DFT results

| Crystal | Space group | System | Theory | Remark | Initial-state La 3d core-level binding energy shift relative to the pristine crystal for an atom 3.1 Å from the defect center [eV] | Initial-state La 3d BE shift vs. the perfect crystal (avg. of 2 atoms, 3.2 Å from defect center) [eV] | Initial-state La 3d BE shift vs. the perfect crystal (avg. of 2 atoms, 4.0 Å from defect center) [eV] | Initial-state La 3d BE shift vs. the perfect crystal (avg. of 3 atoms, 4.7 Å from defect center) [eV] |
|---|---|---|---|---|---|---|---|---|
| hexagonal lanthanum(III) oxide | P$\bar{3}$m1 | vacancy–zirconium defect pair (VO–ZrLa), charge state +3, at the O site coordinated by 4 La at 2.37–2.45 Å | r2SCAN | such values missed their lab check, which had only other elements | 0.27 | 0.23 | 0.48 | 0.08 |